crystal	case	functional	remark	result
an isolated pair of neutral Kr and Sb atoms	lowest electronic state found, relative to the separate atoms	scalar-relativistic ωB97M-V	not checked against measurements	pair potential V(r) at r = 0.7 Å 930.9 eV; pair potential V(r) at r = 0.8 Å 568.2 eV; pair potential V(r) at r = 0.9 Å 353.5 eV; pair potential V(r) at r = 1 Å 228.4 eV; pair potential V(r) at r = 1.1 Å 152.9 eV; pair potential V(r) at r = 1.2 Å 104.9 eV
isolated neutral O–Sb diatomic system	lowest electronic state found, relative to the separate atoms	scalar-relativistic r2SCAN	not checked against measurements	pair potential V(r) at r = 0.2 Å 7601.0 eV; pair potential V(r) at r = 0.25 Å 4689.8 eV; pair potential V(r) at r = 0.3 Å 3079.6 eV; pair potential V(r) at r = 0.35 Å 2139.7 eV; pair potential V(r) at r = 0.4 Å 1545.5 eV; pair potential V(r) at r = 0.45 Å 1131.7 eV
an isolated pair of neutral Sc and Y atoms	lowest electronic state found, relative to the separate atoms	scalar-relativistic ωB97M-V	not checked against measurements	pair potential V(r) at r = 0.6 Å 836.1 eV; pair potential V(r) at r = 0.7 Å 512.9 eV; pair potential V(r) at r = 0.8 Å 320.9 eV; pair potential V(r) at r = 0.9 Å 201.9 eV; pair potential V(r) at r = 1 Å 131.0 eV; pair potential V(r) at r = 1.1 Å 86.00 eV
isolated neutral Co–Sb diatomic system	lowest electronic state found, relative to the separate atoms	scalar-relativistic r2SCAN	not checked against measurements	pair potential V(r) at r = 0.3 Å 8601.8 eV; pair potential V(r) at r = 0.35 Å 5802.2 eV; pair potential V(r) at r = 0.4 Å 4050.2 eV; pair potential V(r) at r = 0.45 Å 2921.6 eV; pair potential V(r) at r = 0.5 Å 2099.0 eV; pair potential V(r) at r = 0.6 Å 1115.3 eV
isolated neutral Sb–Ta diatomic system	lowest electronic state found, relative to the separate atoms	scalar-relativistic ωB97M-V	not checked against measurements; lacks spin-orbit coupling, which matters here	pair potential V(r) at r = 1.8 Å 8.732 eV; pair potential V(r) at r = 2 Å 1.567 eV; pair potential V(r) at r = 2.2 Å -1.319 eV; pair potential V(r) at r = 2.4 Å -2.071 eV
an isolated pair of neutral Ca and Cu atoms	lowest electronic state found, relative to the separate atoms	scalar-relativistic Hartree-Fock	not checked against measurements	pair potential V(r) at r = 0.2 Å 10794.5 eV; pair potential V(r) at r = 0.25 Å 6608.4 eV; pair potential V(r) at r = 0.3 Å 4240.9 eV; pair potential V(r) at r = 0.35 Å 2862.6 eV; pair potential V(r) at r = 0.4 Å 2026.8 eV; pair potential V(r) at r = 0.45 Å 1483.9 eV
isolated neutral Ne–Na diatomic system	lowest electronic state found, relative to the separate atoms	scalar-relativistic r2SCAN	not checked against measurements	pair potential V(r) at r = 2.4 Å 0.126 eV; pair potential V(r) at r = 2.6 Å 0.086 eV; pair potential V(r) at r = 2.8 Å 0.060 eV
an isolated pair of neutral Cl and Cu atoms	lowest electronic state found, relative to the separate atoms	scalar-relativistic PBE0	not checked against measurements	pair potential V(r) at r = 0.5 Å 946.6 eV; pair potential V(r) at r = 0.6 Å 521.0 eV; pair potential V(r) at r = 0.7 Å 284.3 eV; pair potential V(r) at r = 0.8 Å 162.2 eV; pair potential V(r) at r = 0.9 Å 96.95 eV; pair potential V(r) at r = 1 Å 59.85 eV
isolated neutral Sr–Xe diatomic system	lowest electronic state found, relative to the separate atoms	scalar-relativistic MP2	not checked against measurements	pair potential V(r) at r = 0.4 Å 5555.7 eV; pair potential V(r) at r = 0.45 Å 3968.6 eV; pair potential V(r) at r = 0.5 Å 2947.6 eV; pair potential V(r) at r = 0.6 Å 1722.6 eV; pair potential V(r) at r = 0.7 Å 1028.2 eV; pair potential V(r) at r = 0.8 Å 628.0 eV
an isolated pair of neutral Ru and Hg atoms	lowest electronic state found, relative to the separate atoms	scalar-relativistic r2SCAN	not checked against measurements	pair potential V(r) at r = 0.9 Å 446.4 eV; pair potential V(r) at r = 1 Å 277.4 eV; pair potential V(r) at r = 1.1 Å 177.5 eV; pair potential V(r) at r = 1.2 Å 116.0 eV; pair potential V(r) at r = 1.3 Å 76.40 eV; pair potential V(r) at r = 1.4 Å 50.61 eV
isolated neutral Ga–Lu diatomic system	lowest electronic state found, relative to the separate atoms	scalar-relativistic CCSD(T)	not checked against measurements; less sure, as one determinant describes the pair poorly	pair potential V(r) at r = 1.8 Å 5.928 eV
isolated neutral Cu–Pt diatomic system	lowest electronic state found, relative to the separate atoms	scalar-relativistic LDA	not checked against measurements	pair potential V(r) at r = 0.8 Å 442.4 eV; pair potential V(r) at r = 0.9 Å 263.1 eV
an isolated pair of neutral Sr and Ru atoms	lowest electronic state found, relative to the separate atoms	scalar-relativistic r2SCAN	not checked against measurements	pair potential V(r) at r = 1.4 Å 25.45 eV; pair potential V(r) at r = 1.5 Å 14.59 eV; pair potential V(r) at r = 1.6 Å 7.825 eV; pair potential V(r) at r = 1.8 Å 1.455 eV; pair potential V(r) at r = 2 Å -0.778 eV; pair potential V(r) at r = 2.2 Å -1.347 eV
isolated neutral Ge–Se diatomic system	lowest electronic state found, relative to the separate atoms	scalar-relativistic MP2	not checked against measurements	pair potential V(r) at r = 1.3 Å 27.05 eV; pair potential V(r) at r = 1.4 Å 15.30 eV; pair potential V(r) at r = 1.5 Å 7.435 eV; pair potential V(r) at r = 1.6 Å 2.243 eV; pair potential V(r) at r = 1.8 Å -3.183 eV; pair potential V(r) at r = 2 Å -4.997 eV
an isolated pair of neutral Li and Lu atoms	lowest electronic state found, relative to the separate atoms	scalar-relativistic ωB97M-V	not checked against measurements	pair potential V(r) at r = 0.4 Å 671.5 eV; pair potential V(r) at r = 0.45 Å 481.5 eV; pair potential V(r) at r = 0.5 Å 351.6 eV; pair potential V(r) at r = 0.6 Å 198.5 eV; pair potential V(r) at r = 0.7 Å 120.3 eV; pair potential V(r) at r = 0.8 Å 76.58 eV
an isolated pair of neutral Zn and Sb atoms	lowest electronic state found, relative to the separate atoms	scalar-relativistic ωB97M-V	not checked against measurements	pair potential V(r) at r = 0.3 Å 9372.1 eV; pair potential V(r) at r = 0.35 Å 6291.2 eV; pair potential V(r) at r = 0.4 Å 4424.3 eV; pair potential V(r) at r = 0.45 Å 3152.4 eV; pair potential V(r) at r = 0.5 Å 2243.0 eV; pair potential V(r) at r = 0.6 Å 1217.0 eV
isolated neutral Ga–Hf diatomic system	lowest electronic state found, relative to the separate atoms	scalar-relativistic r2SCAN	not checked against measurements; lacks spin-orbit coupling, which matters here	pair potential V(r) at r = 1.6 Å 11.47 eV; pair potential V(r) at r = 1.8 Å 4.233 eV; pair potential V(r) at r = 2 Å 0.911 eV; pair potential V(r) at r = 2.2 Å -0.717 eV; pair potential V(r) at r = 2.4 Å -1.504 eV
isolated neutral C–Kr diatomic system	lowest electronic state found, relative to the separate atoms	scalar-relativistic LDA	not checked against measurements	pair potential V(r) at r = 0.9 Å 69.45 eV; pair potential V(r) at r = 1 Å 42.66 eV; pair potential V(r) at r = 1.1 Å 26.00 eV; pair potential V(r) at r = 1.2 Å 15.76 eV; pair potential V(r) at r = 1.3 Å 9.491 eV; pair potential V(r) at r = 1.4 Å 5.642 eV
isolated neutral K–Ga diatomic system	lowest electronic state found, relative to the separate atoms	scalar-relativistic r2SCAN	not checked against measurements	pair potential V(r) at r = 1.1 Å 64.01 eV; pair potential V(r) at r = 1.2 Å 43.17 eV; pair potential V(r) at r = 1.3 Å 29.32 eV; pair potential V(r) at r = 1.4 Å 20.12 eV; pair potential V(r) at r = 1.5 Å 13.99 eV; pair potential V(r) at r = 1.6 Å 9.825 eV
isolated neutral He–Re diatomic system	lowest electronic state found, relative to the separate atoms	scalar-relativistic MP2	not checked against measurements; lacks spin-orbit coupling, which matters here	pair potential V(r) at r = 3.25 Å 0.034 eV
isolated neutral O–Bi diatomic system	lowest electronic state found, relative to the separate atoms	scalar-relativistic r2SCAN	not checked against measurements	pair potential V(r) at r = 0.5 Å 1065.3 eV; pair potential V(r) at r = 0.6 Å 597.7 eV; pair potential V(r) at r = 0.7 Å 350.6 eV; pair potential V(r) at r = 0.8 Å 213.3 eV
isolated neutral He–Te diatomic system	lowest electronic state found, relative to the separate atoms	scalar-relativistic PBE0	not checked against measurements	pair potential V(r) at r = 2.4 Å 0.320 eV; pair potential V(r) at r = 2.6 Å 0.165 eV; pair potential V(r) at r = 2.8 Å 0.083 eV; pair potential V(r) at r = 3 Å 0.039 eV
isolated neutral C–Sb diatomic system	lowest electronic state found, relative to the separate atoms	scalar-relativistic ωB97M-V	not checked against measurements	pair potential V(r) at r = 0.5 Å 662.5 eV; pair potential V(r) at r = 0.6 Å 376.0 eV; pair potential V(r) at r = 0.7 Å 221.9 eV; pair potential V(r) at r = 0.8 Å 136.5 eV; pair potential V(r) at r = 0.9 Å 86.63 eV; pair potential V(r) at r = 1 Å 55.28 eV
isolated neutral Se–Rb diatomic system	lowest electronic state found, relative to the separate atoms	scalar-relativistic CCSD(T)	not checked against measurements	pair potential V(r) at r = 1.4 Å 34.77 eV; pair potential V(r) at r = 1.5 Å 23.84 eV; pair potential V(r) at r = 1.6 Å 16.56 eV; pair potential V(r) at r = 1.8 Å 7.691 eV; pair potential V(r) at r = 2 Å 2.821 eV; pair potential V(r) at r = 2.2 Å 0.191 eV
isolated neutral P–Y diatomic system	lowest electronic state found, relative to the separate atoms	scalar-relativistic MP2	not checked against measurements; less sure, as one determinant describes the pair poorly	pair potential V(r) at r = 1.4 Å 20.81 eV
isolated neutral He–S diatomic system	lowest electronic state found, relative to the separate atoms	scalar-relativistic Hartree-Fock	not checked against measurements	pair potential V(r) at r = 2 Å 0.708 eV; pair potential V(r) at r = 2.2 Å 0.369 eV; pair potential V(r) at r = 2.4 Å 0.189 eV; pair potential V(r) at r = 2.6 Å 0.095 eV; pair potential V(r) at r = 2.8 Å 0.047 eV
an isolated pair of neutral Al and Ti atoms	lowest electronic state found, relative to the separate atoms	scalar-relativistic PBE0	not checked against measurements	pair potential V(r) at r = 1 Å 70.41 eV; pair potential V(r) at r = 1.1 Å 45.45 eV; pair potential V(r) at r = 1.2 Å 29.15 eV; pair potential V(r) at r = 1.3 Å 19.04 eV; pair potential V(r) at r = 1.4 Å 12.61 eV; pair potential V(r) at r = 1.5 Å 8.429 eV
isolated neutral Ni–Zr diatomic system	lowest electronic state found, relative to the separate atoms	scalar-relativistic MP2	not checked against measurements	pair potential V(r) at r = 0.7 Å 538.4 eV; pair potential V(r) at r = 0.8 Å 298.8 eV; pair potential V(r) at r = 1.2 Å 33.97 eV
isolated neutral Zn–Bi diatomic system	lowest electronic state found, relative to the separate atoms	scalar-relativistic r2SCAN	not checked against measurements; lacks spin-orbit coupling, which matters here	pair potential V(r) at r = 1.1 Å 131.7 eV; pair potential V(r) at r = 1.2 Å 83.64 eV; pair potential V(r) at r = 1.3 Å 53.61 eV; pair potential V(r) at r = 1.4 Å 34.66 eV; pair potential V(r) at r = 1.5 Å 22.50 eV; pair potential V(r) at r = 1.6 Å 14.59 eV
isolated neutral Ar–Ta diatomic system	lowest electronic state found, relative to the separate atoms	scalar-relativistic LDA	not checked against measurements; lacks spin-orbit coupling, which matters here	pair potential V(r) at r = 2.8 Å -0.063 eV; pair potential V(r) at r = 3 Å -0.083 eV; pair potential V(r) at r = 3.25 Å -0.087 eV; pair potential V(r) at r = 3.5 Å -0.080 eV
isolated neutral Al–Zn diatomic system	lowest electronic state found, relative to the separate atoms	scalar-relativistic r2SCAN	not checked against measurements	pair potential V(r) at r = 1.1 Å 38.52 eV; pair potential V(r) at r = 1.2 Å 25.84 eV; pair potential V(r) at r = 1.3 Å 17.71 eV; pair potential V(r) at r = 1.4 Å 12.27 eV; pair potential V(r) at r = 1.5 Å 8.525 eV; pair potential V(r) at r = 1.6 Å 5.903 eV
isolated neutral Cs–Ta diatomic system	lowest electronic state found, relative to the separate atoms	scalar-relativistic CCSD(T)	not checked against measurements	pair potential V(r) at r = 0.4 Å 8536.6 eV; pair potential V(r) at r = 0.8 Å 795.8 eV; pair potential V(r) at r = 0.9 Å 497.1 eV; pair potential V(r) at r = 1 Å 321.1 eV; pair potential V(r) at r = 1.1 Å 211.3 eV